First-principles data

SevenNet-l3i5 (machine-learned potential) predicts that intermetallic Yb₂Pd₃Ir [R3̄m] has an incompressibility of 128 GPa.

AM05 predicts that Sr₆SeTe₅ [C2/m] has a calculated largest Eg near the Fermi energy of 1.754 eV and a calculated HOMO-LUMO gap of 1.754 eV.

HSE06@PBE gives the (001) surface plane of potassium antimony hexafluoride [Fm3̄m] (4.5 Å film) a conduction band minimum below the vacuum level of 3.32 eV.

LDA+U predicts that TmCo2Ge2 [I4/mmm] has a calculated energy band gap of 0.00 eV.

PET-MAD-S 1.6 (machine-learned potential) predicts that a P-for-S substitution (site 1 of 3) in Pt₄TiS₃Se₇ [P3m1] (1 in 9) (remark: doubtful: it includes the strain energy of another functional's geometry) has an energy of substitution of 0.63 eV.

HSE gives a neutral interstitial H atom in Lu₂GeSiO₇ [Cm] (33-atom cell) a calculated largest Eg near the Fermi energy of 3.834 eV, a calculated HOMO-LUMO gap of 1.434 eV, a net spin magnetisation per cell of 1 Bohr magnetons and a largest on-site spin moment of 0.176 Bohr magnetons.

r²SCAN gives a neutral interstitial C atom in intermetallic RuCoAl₂ [Pmm2] (24-atom cell) a max. displacement of host atoms of 0.387 Å.

HSE gives the (111) surface plane of L12 AgPd₃ (4.5 Å film) (remark: doubtful: it includes the strain energy of another functional's geometry) an E_surf of 1.20 J m-2.

r2SCAN+SOC predicts that Mg₃RhAl₃Si₂ (magnesium rhodium aluminum silicide) [P6̄2m] (remark: doubtful) has a density of states within about 0.2 eV of the Fermi energy of 0.364 states/eV per atom.

LDA predicts that the (101) surface plane of BaAl₂Si₂ (barium aluminum silicide) [I4/mmm] (12.0 Å film) has a calculated energy band gap of 0.00 eV.

HSE predicts that intermetallic Hf₃TiTa₄Cr₄ [P2/m] has a density of states within about 0.4 eV of the Fermi energy of 0.609 states/eV per atom and an excess enthalpy over a mechanical mixture of Imma TiTaCr and Imma HfTaCr of 7.907 meV/atom.

r²SCAN gives the (110) surface plane of Mn₂FeGe (manganese iron germanide) [F4̄3m] (6.0 Å film) a net spin moment of 2.46 μB/atom.

r²SCAN gives the (100) surface of Rb2CuTaS4 [Fddd] (5.5 Å film) an E_surf of 0.99 J m-2.

vdW-DF2 gives the (0001) surface plane of cadmium monoxide [P6₃/m] (7.4 Å film) (remark: doubtful: it includes the strain energy of another functional's geometry) an E_surf of 0.69 J m-2. In the lab, CdO (Fm-3m) shows a mean surface energy of 0.5 J/m² (rough surface enthalpy from heat of dissolution of powder, heat of solution calorimetry).

r2SCAN+D3(BJ) gives a C-for-S substitution in orthorhombic silicon(IV) sulfide (1 in 24) a unit-cell parameter a of 5.457 Å, a b-axis lattice constant of 9.569 Å, a c of 5.527 Å, a doped-site bond distance d_avg, averaged over the 2 nearest neighbours of 1.828 Å and a volume change per atom of -0.884 %.

HSE gives the (112̄0) surface plane of intermetallic PtAgBi₆ [R3̄] (10.5 Å film) a calculated energy band gap of 0.00 eV.